Simulation summary

crystal; symmetry; system; method; remark; result
solid Zr2(C6H15NSi)2(NMe2)4 (C6H15NSi has SMILES CC(C)(C)[Si](C)(C)[N-2]); -; molecular crystal, space group P21/c, 2 formula units per primitive cell; r2SCAN-D4//rev-vdW-DF2; "the same calculation in rev-vdW-DF2 missed its lab check on differences between like compounds; melting and decomposition are ignored; this method overstates metal-organics' vapor pressures, on average over tenfold"; "log10 of the vapor pressure in Pa (125 °C) 2.6; log10 of the vapor pressure in Pa (175 °C) 4.6; log10 of the vapor pressure in Pa (225 °C) 6.1"
chlorinated α-Al2O3(0001), with 5.1 terminal Cl and 5.1 bridging OH per nm²; -; reaction O-H* + ZrCp(NMe2)3 → O-Zr(C5H5)(NMe2)2* + HNMe2 (first ligand exchange), 1.37 nm² cell; transition-state theory on HSE06-D3(BJ)//r2SCAN+rVV10; "r2SCAN+rVV10 missed its lab check on barriers; a higher saddle may lie on the way; a lower path may exist; the saddle covers only a later part of the step"; "log10 of the rate constant of crossing the barrier in s⁻¹ (from an intermediate, 100 °C) -49.4; log10 of the rate constant of crossing the barrier in s⁻¹ (from an intermediate, 200 °C) -36.2; log10 of the rate constant of crossing the barrier in s⁻¹ (from an intermediate, 300 °C) -27.6; log10 of the rate constant of crossing the barrier in s⁻¹ (from an intermediate, 400 °C) -21.6"
amorphous phase of In-Ga-Zn-O with 2:1:2 cation stoichiometry; -; "In atom (bonded to 5 O; to 4 O without the defect; 3.53 Å from the defect) at an O vacancy holding one H (charge +1; as H on metal; the missing O was bonded to 2 In and 1 Zn; nearest metals In at 2.0 Å, Zn at 2.1 Å, In at 2.1 Å, Zn at 2.9 Å and Ga at 3.6 Å)"; r²SCAN; "such values missed their lab check, which had only other elements; a learned potential made the glass"; "quadrupole coupling C_Q of ¹¹⁵In 227 MHz; field-gradient asymmetry η 0.70"
rutile GeO2; P42/mnm; Al on Ge's site next to Al on Ge's site, charge 0, spin 1, about Cs symmetry, nucleus: Ge with 6 O at 1.83 to 1.97 Å, 1.97 Å from the atom with the most spin; PBEsol on HSE06 geometries; "not a gapped ground state in this method; the isotropic part lacks core polarization"; "isotropic ⁷³Ge hyperfine coupling a 4.79 MHz; axial ⁷³Ge hyperfine coupling b (A∥ = a + 2b) 0.11 MHz"
hexagonal GaN; -; lithium incorporated on the gallium sublattice neighboring interstitial lithium, charge -1; r²SCAN; such values missed their lab check, which had only other elements; "initial-state Ga 2p binding-energy shift from the perfect crystal (mean over 2 atoms 2.8 Å from the defect's centre) -0.28 eV; initial-state Ga 2p binding-energy shift from the perfect crystal (mean over 2 atoms 2.9 Å from the defect's centre) -0.41 eV; initial-state Ga 2p binding-energy shift from the perfect crystal (one atom 3.3 Å from the defect's centre) -0.52 eV; initial-state Ga 2p binding-energy shift from the perfect crystal (mean over 2 atoms 3.7 Å from the defect's centre) -0.65 eV; initial-state Ga 2p binding-energy shift from the perfect crystal (one atom 3.8 Å from the defect's centre) -0.64 eV; initial-state Ga 2p binding-energy shift from the perfect crystal (one atom 3.9 Å from the defect's centre) -0.21 eV"
β-Ga2O3; -; beryllium incorporated on the gallium sublattice, tetrahedral Ga site, charge +1; r²SCAN; -; "distance from Be to O (the nearest O) 1.57 Å; stretching force constant between Be and O (the nearest O) 9.3 eV/Å²; distance from Be to O (the 2nd nearest O) 1.58 Å; stretching force constant between Be and O (the 2nd nearest O) 8.7 eV/Å²; distance from Be to O (the 3rd nearest O) 1.67 Å; stretching force constant between Be and O (the 3rd nearest O) 5.6 eV/Å²"
nitrided SiO2 on the 4H-SiC{0001} faces; -; "O vacancy (charge +2; 2.3 Å into the amorphous SiO2 from the interface at the C face (000-1) of 4H-SiC; nearest its centre are Si at 2.0 Å, O at 2.0 Å and O at 2.3 Å) in a stack"; PBEsol on HSE06 geometries; "atoms' shifts narrowly missed their lab check; one small model of the interface"; "initial-state Si 2p binding-energy shift caused by the defect (one atom 2.0 Å from the defect's centre) 1.89 eV; initial-state O 1s binding-energy shift caused by the defect (one atom 2.0 Å from the defect's centre) 1.90 eV; initial-state O 1s binding-energy shift caused by the defect (one atom 2.3 Å from the defect's centre) 1.71 eV; initial-state O 1s binding-energy shift caused by the defect (one atom 2.5 Å from the defect's centre) 1.79 eV; initial-state Si 2p binding-energy shift caused by the defect (one atom 2.8 Å from the defect's centre) 1.85 eV; initial-state O 1s binding-energy shift caused by the defect (one atom 2.9 Å from the defect's centre) 1.44 eV"
V_Ga near the interface of Al2O3 with the As-terminated (001) face of In0.5Ga0.5As; -; 5.4 Å into the In0.5Ga0.5As from interface 1, the upper As-terminated (001) face of In0.5Ga0.5As against Al2O3, at a site bonded to 4 As; r²SCAN; "one site in one model; one charge is only metastable; not converged with the cell's size; the same calculation in HSE06 missed its lab check"; transition level above valence band of In0.5Ga0.5As (-1/-2) 0.27 eV
reaction of the HF2⁻ anion with Si(OH)2F–OSiH3 (model compound for SiO2) that cleaves the Si–O linkage in water; -; no further explicit waters, etchant at 1 mol/L, associative path; DLPNO-CCSD(T)/CBS//B3LYP-D4 plus ωB97M-V/SMD solvation; "this method missed its lab check; with so few waters the separated reactants lie too high, so the etchant seems too reactive"; "Gibbs energy of the reactant complex relative to the separated reactants (25 °C) -10.0 kJ/mol; Gibbs energy of the first transition state relative to the separated reactants (Si-F forms, 25 °C) 8.0 kJ/mol; Gibbs energy of the intermediate relative to the separated reactants (adduct, 25 °C) -11.7 kJ/mol; Gibbs energy of the second transition state relative to the separated reactants (Si-O breaks and H transfer, 25 °C) 25.0 kJ/mol; Gibbs energy of the product complex relative to the separated reactants (25 °C) -30.2 kJ/mol"
aqueous oxidation of the Si-H bond of Si-H at a corner of a ten-atom cage cut from silicon and capped with H, as on a (111) face (a cluster model of silicon) by H2O2 with HCl; -; 3 further explicit waters, etchant at 1 mol/L, its parts already together, one-step oxidation; PBE0-D3(BJ)/SMD//B3LYP-D4; this method missed its lab check; "Gibbs energy of the reactant complex relative to the separated reactants (25 °C) 33.8 kJ/mol; Gibbs energy of the transition state relative to the separated reactants (Si-O forms, H-O forms, Si-H breaks, O-O breaks and 2 H transfers, 25 °C) 114.4 kJ/mol; Gibbs energy of the product complex relative to the separated reactants (25 °C) -393.6 kJ/mol"
initially clean Al(110) with 4.4 Br atoms added per nm²; -; recoil ejection of AlBr from the surface, kick along the outward normal to the group AlBr as a whole, which has 7 Al-Al bonds to the surface and whose Al lies 2.31 Å below the highest atom, 0.90 nm² cell at 0 K, one trajectory after a recoil of 3.15 eV; r2SCAN molecular dynamics; -; "force pulling the AlBr back (at 280.33 fs) 0.17 eV/Å; force pulling the AlBr back (at 381.62 fs) 0.00 eV/Å"
Al(CH3)3* → Al(CH3)2* + CH3* on the (110) face of IrAl, Al/Ir-terminated, with 2.9 PF3 nm⁻² preadsorbed; -; 1.02 nm² cell; harmonic transition-state theory on RPBE//rev-vdW-DF2; "a bond is so stretched that an adsorbate may be little more than its pieces; an adsorbed state may be short-lived; no saddle, as the path falls straight to the products; the reactant is unbound in this method, so this means little"; "log10 of the forward rate constant in s⁻¹ (200 °C) 12.5; log10 of the forward rate constant in s⁻¹ (300 °C) 12.7; log10 of the forward rate constant in s⁻¹ (400 °C) 12.9"
the aqueous oxidation of the Si-Si bond of Si(SiH3)3-SiH3 (a cluster model of silicon) by H2O2 with HF; -; 3 further explicit waters, etchant at 1 mol/L, its parts already together, multistep oxidation; ωB97M-V/SMD//B3LYP-D4; this method missed its lab check; electronic energy of the product complex relative to the separated reactants -497.9 kJ/mol
cyclopentadienyl tris(dimethylamino)hafnium on the clean W(110) surface; -; coverage 0.88 per nm², intact; rev-vdW-DF2; "the same calculation in r2SCAN+rVV10 missed its lab check; partly dissociated, with a bond stretched by over 18%"; adsorption energy (negative if bound) -3.92 eV
cubic ordered AlSb0.75As0.25; P-43m; rhenium incorporated on the aluminum sublattice, an ordered alloy; HSE06; -; "highest stable charge 1 e; lowest stable charge -1 e"
second intermediate in the cleavage of the Si–Ge bond of the SiGe cluster model Si(GeH3)3-GeH3 by NH2O⁻ in aqueous solution; -; "3 further explicit waters, etchant at 1 mol/L, associative path; at this point: with the bond broken and a new group on the center"; ωB97M-V/SMD//B3LYP-D4; -; "intrinsic atomic orbital charge on the central Si 0.57 e; intrinsic atomic orbital charge on the leaving Ge -0.41 e; Si-O Wiberg bond order (new bond) 0.69"
cubic NiSi2; Fm-3m; Ru solute, rich limits set by the pure elements or spontaneous vacancies, ignoring other compounds; r²SCAN; "this method missed its lab check; this route is in doubt"; "equilibrium activation energy of diffusion by Ni vacancies, from its most stable site (Ni-rich) 6.00 eV; equilibrium activation energy of diffusion by Ni vacancies, from its most stable site (Si-rich) 5.67 eV"
β-CSi; -; boron incorporated on the carbon sublattice neighboring phosphorus incorporated on the silicon sublattice, 3C polytype, charge +1, spin 1/2, about Cs symmetry, nucleus: C with 4 Si at 1.89 Å, 6.16 Å from the atom with the most spin, mean of 2 alike; PBEsol on HSE06 geometries; probably depends on the cell's size; "isotropic ¹³C hyperfine coupling a 2.26 MHz; axial ¹³C hyperfine coupling b (A∥ = a + 2b) 2.37 MHz; net spin on the atom (in its Voronoi cell) 0.021 electrons"
dissociation of adsorbed SiH3Cl into SiH3* and Cl* on the Ni/Si-terminated (111) surface of NiSi at an EtCp precoverage of 1.9 nm⁻²; -; 1.54 nm² cell; rev-vdW-DF2; -; "Si-Cl distance in the transition state (breaking bond) 2.40 Å; magnitude of the transition state's imaginary frequency (rigid slab) 60 cm-1; net Bader charge on the adsorbate in the transition state -0.33 e; zero-point correction to the forward barrier -0.02 eV"
low-cristobalite SiO2(101) (single-silanol coverage: 4.9 nm⁻²); -; "band of the O-H stretch of weakly hydrogen-bonded OH bonded to Si (the lower in wavenumber of 2 such; 2 modes per cell) at the reacting site before the step O-HfCl3* + Me2NNH2 → O-HfCl2(NHNMe2)* + HCl (earlier: HfCl4 binds at O-H and loses Cl as HCl), 1.6 nm² cell"; r2SCAN+rVV10; not checked against measurements; infrared intensity (per cell, field normal to the surface) 42 km/mol
H-passivated Si(111) (one H per top-layer Si); -; one impact of a neutral 25 eV Ar atom, incident along the normal, on a line that passes 1.72 Å from H 1.5 Å above the top and 1.72 Å from Si at the top, slab at 0 K, depths below the host's highest atom, negative above it; r2SCAN molecular dynamics; one trajectory, not a mean; "distance from the projectile to its nearest atom (at 39.7 fs) 2.14 Å; distance from the projectile to its nearest atom (at 47.6 fs) 2.27 Å; distance from the projectile to its nearest atom (at 75.4 fs) 1.75 Å; distance from the projectile to its nearest atom (at 205.8 fs) 2.31 Å; distance from the projectile to its nearest atom (at 369.1 fs) 2.39 Å; distance from the projectile to its nearest atom (at 532.1 fs) 2.63 Å"
amorphous InGaZnO4 surface with 6.9 OH groups per nm²; -; "band of the antisymmetric Si-O stretch of O bonded to Ga and Si (mixed with the Ga-O stretch of O bonded to Ga and Si; one mode per cell) at the reacting site after the step O-H* + O-SiH2(NEt2)* → (O)2SiH2* + HNEt2 (earlier: SiH2(NEt2)2 binds at O-H and loses NEt2 as HNEt2), 1.2 nm² cell"; GGA-PBEsol; "not checked against measurements; one small patch, and a learned potential made the glass; the product may have lower forms; rough, from few k-points"; infrared intensity (per cell, summed over both in-plane directions) 280 km/mol
m-phase HfO2(010) film between TiN(001) contacts with 7.5 added oxygen atoms per square nanometer; -; "N on O's site (1.5 Å into the monoclinic HfO2(010) from the electrode's outer plane; nearest its centre are N at 0.0 Å, Ti at 1.8 Å and Ti at 2.0 Å) in a stack"; PBEsol on r2SCAN geometries; "atoms' shifts narrowly missed their lab check; one small model of the interface; includes a wider rearrangement of the stack"; "initial-state N 1s binding-energy shift caused by the defect (one atom 2.8 Å from the defect's centre) -0.15 eV; initial-state O 1s binding-energy shift caused by the defect (one atom 2.8 Å from the defect's centre) 0.02 eV; initial-state O 1s binding-energy shift caused by the defect (one atom 2.9 Å from the defect's centre) -0.48 eV; initial-state N 1s binding-energy shift caused by the defect (one atom 2.9 Å from the defect's centre) 0.09 eV; initial-state Ti 2p binding-energy shift caused by the defect (one atom 2.9 Å from the defect's centre) 0.02 eV; initial-state O 1s binding-energy shift caused by the defect (one atom 3.0 Å from the defect's centre, the lower in value of 2 sorts there) 0.04 eV"
zinc-blende SiC (3C, F-43m) with 3.12% Mn substitution on the Si sublattice (1.5×10²¹ dopants/cm³); -; periodic array of neutral dopants, at the undoped r2SCAN lattice, no spin-orbit coupling; HSE06 on r2SCAN geometries; not checked against measurements; "shift on doping of the lowest level into which the valence band edge splits (majority spin) -0.188 eV; spectral weight of the lowest level into which the valence band edge splits (majority spin) 81 %; shift on doping of the second-lowest level into which the valence band edge splits (majority spin) 1.693 eV; spectral weight of the second-lowest level into which the valence band edge splits (majority spin) 11 %"